DFT results

Within MACE-MPA-0 (machine-learned potential), Au3TaS3Te [R3m] is found to have a modulus of rigidity (Hill average) of 8.43 GPa, a modulus of elasticity (Hill average) of 22.12 GPa, an elastic stiffness constant C11 of 32.04 GPa, an elastic stiffness constant C12 of 10.71 GPa, an elastic stiffness constant C13 of 15.78 GPa and an elastic stiffness constant C33 of 26.96 GPa.
Within WC, MgZn2La4 [R-3m, No. 166] is found to have a density of electronic states g(E) within roughly 0.2 eV on either side of the Fermi level of 1.247 states/eV per atom.
Within GGA-PBEsol, cubic TiLaO3 (P = 4 GPa) is found to have a density of electronic states g(E) within roughly 0.2 eV on either side of the Fermi level of 0.384 states/eV per atom.
TiTe3 [P4/mmm, No. 123] (+2% (110) biaxial strain) was studied in SevenNet-l3i5 (machine-learned potential), where its V/N equals 28.2 Å³/atom.
CuAg2SiTe4 [I-42m, No. 121] was studied in r²SCAN, where its ρ_calc equals 5.921 g/cm3, its mean nearest-neighbour distance equals 2.606 Å, its cell parameter a equals 5.940 Å, its unit-cell parameter c equals 13.00 Å and its average distance from the Cu site to its 4 nearest neighbors equals 2.575 Å.
TaHf3S2Te5Se [Pm, No. 6] (+3% (010) biaxial strain) was studied in HSE06+D3(BJ), where its calculated band-gap energy equals 0.00 eV.
CdAuKS2 [P2/c, No. 13] was studied in r2SCANh, where its calculated band-gap energy equals 2.93 eV.
Within GGA-PBEsol, AgCuHgGeTe4 [Ama2] is found to have a calculated band-gap energy of 0.00 eV.
RuIrO4 [Pmn21] (+2.4% biaxial strain in the (001) plane) was studied in MS1, where its ΔE vs. the undeformed cell equals 12.52 meV atom⁻¹ and its half-trace of the in-plane stress tensor (compression negative) equals 8.258 GPa.
Within SevenNet-0 (machine-learned potential), CoAg2GeSe4 [Pmn21, No. 31] (remark: not the ground state; without LO-TO splitting) is found to have a maximum zone-center phonon frequency (no LO-TO splitting) of 219 cm-1.
Ni4CrSe8 [F-43m] was studied in r²SCAN (remark: not the ground state; doubtful: the cells may be in different spin or electronic states, so their differences needn't come from the stated change), where its V/N equals 19.9 Å³/atom.
Within GGA-PBEsol, Gd3ZnO [R-3m, No. 166] is found to have an aggregate shear-wave velocity VS of 2.321 km s⁻¹ and a Debye temperature from elastic constants of 278.8 K.
Within GGA-PBEsol, In2Pd5 [Cccm, No. 66] is found to have a V/N of 16.4 Å³/atom.
NbFeBC [P4/nmm] was studied in MACE-MPA-0 (machine-learned potential) (remark: without LO-TO splitting), where its maximum zone-center phonon frequency (no LO-TO splitting) equals 991 cm-1.
C2H3AuClN [P21/m, No. 11] (P = 2 GPa) was studied in M08-SO, where its calculated direct band gap equals 6.665 eV.
Within GGA-PBEsol, Al3Sc9O2 [P-3m1, No. 164] (-3.6% strain applied along the [11-20] axis) (remark: doubtful: the average over energy may be far from the value at the Fermi level itself, and can even change the other way) is found to have a density of electronic states g(E) within roughly 0.4 eV on either side of the Fermi level of 0.828 states/eV per atom.